[PET-MAD-S 1.6 (machine-learned potential)] GaIn3P3Sb in Pm: VRH shear modulus G = 29.16 GPa, Hill Young's modulus EH = 75.16 GPa, Poisson's ratio νH in the Hill approximation = 0.289, empirical-model Hv = 4.404 GPa, vL (polycrystal) = 4.459 km/s, transverse sound velocity vt of the polycrystalline aggregate = 2.431 km/s
[PET-OMat-S (machine-learned potential)] O5Ru2 in C2/m: VRH shear modulus G = 49.67 GPa, Hill Young's modulus EH = 130.0 GPa, Poisson's ratio νH in the Hill approximation = 0.308, vL (polycrystal) = 5.893 km/s, transverse sound velocity vt of the polycrystalline aggregate = 3.102 km/s, θD from elastic constants = 439.6 K
[PBEsol] InBiTe2 in C2/m: VRH shear modulus G = 6.60 GPa, Hill Young's modulus EH = 18.48 GPa, ω_max(Γ) of the simulation cell = 156.4 cm-1, Poisson's ratio νH in the Hill approximation = 0.400, vL (polycrystal) = 2.471 km/s, transverse sound velocity vt of the polycrystalline aggregate = 1.007 km/s
[PET-OMat-S (machine-learned potential)] Cr3Ta4 in P6/mmm: VRH shear modulus G = 93.18 GPa, Hill Young's modulus EH = 245.2 GPa, single-crystal elastic constant C11 = 351.1 GPa, single-crystal elastic constant C12 = 160.8 GPa, single-crystal elastic constant C13 = 152.0 GPa, single-crystal elastic constant C33 = 366.4 GPa
[PET-OMAD-S (machine-learned potential)] CdSnPAs in R3m: VRH shear modulus G = 20.28 GPa, Hill Young's modulus EH = 53.91 GPa, single-crystal elastic constant C11 = 94.20 GPa, single-crystal elastic constant C12 = 46.45 GPa, single-crystal elastic constant C13 = 27.76 GPa, single-crystal elastic constant C33 = 85.51 GPa
[PBEsol] CsTe2Y in R3m: VRH shear modulus G = 16.26 GPa, Hill Young's modulus EH = 41.14 GPa, single-crystal elastic constant C11 = 47.08 GPa, single-crystal elastic constant C12 = 18.45 GPa, single-crystal elastic constant C13 = 18.37 GPa
[PET-OMat-S (machine-learned potential)] Zr2AuAg in P4/mmm: VRH shear modulus G = 21.54 GPa, Hill Young's modulus EH = 60.64 GPa, single-crystal elastic constant C11 = 108.8 GPa, single-crystal elastic constant C12 = 104.2 GPa, single-crystal elastic constant C13 = 107.2 GPa, single-crystal elastic constant C33 = 152.3 GPa
[PET-MAD-S 1.6+D3(BJ) (machine-learned potential)] Cd2Hg3Te6Zn in P3m1: VRH shear modulus G = 13.03 GPa, Hill Young's modulus EH = 35.45 GPa, single-crystal elastic constant C11 = 63.41 GPa, single-crystal elastic constant C12 = 32.25 GPa, single-crystal elastic constant C13 = 28.87 GPa, single-crystal elastic constant C33 = 73.49 GPa
[MACE-MPA-0 (machine-learned potential)] Co2La2NiRh in C2/m: VRH shear modulus G = 24.04 GPa, Hill Young's modulus EH = 66.91 GPa, ω_max(Γ) of the simulation cell = 196.6 cm-1, energy relative to the composition-weighted average of La2Rh3Ni and La2Co3Ni in their R-3m forms = -6.868 meV atom⁻¹, Poisson's ratio νH in the Hill approximation = 0.392, vL (polycrystal) = 3.878 km/s
[PET-OMat-S (machine-learned potential)] InNb2 in I4/mmm: VRH shear modulus G = 59.88 GPa, Hill Young's modulus EH = 155.1 GPa, single-crystal elastic constant C11 = 193.4 GPa, single-crystal elastic constant C12 = 135.7 GPa, single-crystal elastic constant C13 = 80.86 GPa, single-crystal elastic constant C33 = 170.1 GPa
[MACE-MPA-0 (machine-learned potential)] LiZr5 in P4/mmm: VRH shear modulus G = 22.03 GPa, Hill Young's modulus EH = 58.03 GPa, single-crystal elastic constant C11 = 113.2 GPa, single-crystal elastic constant C12 = 20.16 GPa, single-crystal elastic constant C13 = 43.51 GPa, single-crystal elastic constant C33 = 54.06 GPa
[PET-MAD-S 1.6 (machine-learned potential)] Ag2In2MgSr in P-3m1: VRH shear modulus G = 18.65 GPa, Hill Young's modulus EH = 49.41 GPa, single-crystal elastic constant C11 = 96.78 GPa, single-crystal elastic constant C12 = 50.70 GPa, single-crystal elastic constant C13 = 23.24 GPa, single-crystal elastic constant C33 = 59.07 GPa
[N12] As2CaMgRb2 in P-4m2: VRH shear modulus G = 14.57 GPa, Hill Young's modulus EH = 35.92 GPa, single-crystal elastic constant C11 = 50.76 GPa, single-crystal elastic constant C12 = 10.82 GPa, single-crystal elastic constant C13 = 13.19 GPa
[MACE-MPA-0 (machine-learned potential)] HgO3Pb in R3c: VRH shear modulus G = 39.82 GPa, Hill Young's modulus EH = 106.3 GPa, single-crystal elastic constant C11 = 183.5 GPa, single-crystal elastic constant C12 = 103.6 GPa, single-crystal elastic constant C13 = 73.22 GPa, single-crystal elastic constant C33 = 128.6 GPa
[PET-MAD-S 1.6 (machine-learned potential)] Ag8Ca2HgZn in P-6m2: VRH shear modulus G = 25.72 GPa, Hill Young's modulus EH = 68.29 GPa, single-crystal elastic constant C11 = 96.81 GPa, single-crystal elastic constant C12 = 45.22 GPa, single-crystal elastic constant C13 = 48.84 GPa, single-crystal elastic constant C33 = 117.6 GPa
[SevenNet-0 (machine-learned potential)] BaBiO6SnTa in Cm: VRH shear modulus G = 20.55 GPa, Hill Young's modulus EH = 56.00 GPa, Poisson's ratio νH in the Hill approximation = 0.363, vL (polycrystal) = 3.570 km/s, transverse sound velocity vt of the polycrystalline aggregate = 1.657 km/s, θD from elastic constants = 218.4 K
[PET-OMat-S (machine-learned potential)] Zn2Cd3Te5 in I-4m2: VRH shear modulus G = 15.94 GPa, Hill Young's modulus EH = 41.83 GPa, single-crystal elastic constant C11 = 61.34 GPa, single-crystal elastic constant C12 = 18.13 GPa, single-crystal elastic constant C13 = 30.99 GPa, single-crystal elastic constant C33 = 51.35 GPa
[MACE-MPA-0 (machine-learned potential)] CSc3 in R-3m: VRH shear modulus G = 31.71 GPa, Hill Young's modulus EH = 81.07 GPa, single-crystal elastic constant C11 = 155.8 GPa, single-crystal elastic constant C12 = 45.02 GPa, single-crystal elastic constant C13 = 26.07 GPa, single-crystal elastic constant C33 = 78.88 GPa
[SevenNet-l3i5 (machine-learned potential)] Ru10TaTi in Imm2: VRH shear modulus G = 47.05 GPa, Hill Young's modulus EH = 133.8 GPa, ω_max(Γ) of the simulation cell = 234.8 cm-1, energy relative to the composition-weighted average of TaRu5 and TiRu5 in their P-62m forms = 9.499 meV atom⁻¹, Poisson's ratio νH in the Hill approximation = 0.422, vL (polycrystal) = 5.408 km/s
[Stillinger-Weber (force field)] S5TeZn6 in P3m1: VRH shear modulus G = 33.73 GPa, Hill Young's modulus EH = 91.37 GPa, single-crystal elastic constant C11 = 178.9 GPa, single-crystal elastic constant C12 = 92.51 GPa, single-crystal elastic constant C13 = 72.17 GPa, single-crystal elastic constant C33 = 129.8 GPa
[PET-MAD-S 1.6 (machine-learned potential)] YTlSSe in P-6m2: VRH shear modulus G = 24.54 GPa, Hill Young's modulus EH = 61.67 GPa, single-crystal elastic constant C11 = 81.56 GPa, single-crystal elastic constant C12 = 25.24 GPa, single-crystal elastic constant C13 = 23.93 GPa, single-crystal elastic constant C33 = 71.94 GPa
[SevenNet-0 (machine-learned potential)] Nb2SnTi in Ama2: VRH shear modulus G = 44.35 GPa, Hill Young's modulus EH = 121.3 GPa, Poisson's ratio νH in the Hill approximation = 0.367, vL (polycrystal) = 5.189 km/s, transverse sound velocity vt of the polycrystalline aggregate = 2.377 km/s, θD from elastic constants = 300.8 K
[SevenNet-0 (machine-learned potential)] In2RhZn in P4/mmm: VRH shear modulus G = 6.57 GPa, Hill Young's modulus EH = 19.29 GPa, single-crystal elastic constant C11 = 118.1 GPa, single-crystal elastic constant C12 = 79.64 GPa, single-crystal elastic constant C13 = 101.1 GPa, single-crystal elastic constant C33 = 120.8 GPa
[PET-OMAD-S (machine-learned potential)] HfRhPdCu in Pmmm: VRH shear modulus G = 84.24 GPa, Hill Young's modulus EH = 219.0 GPa, Poisson's ratio νH in the Hill approximation = 0.300, vL (polycrystal) = 4.791 km/s, transverse sound velocity vt of the polycrystalline aggregate = 2.561 km/s, θD from elastic constants = 348.6 K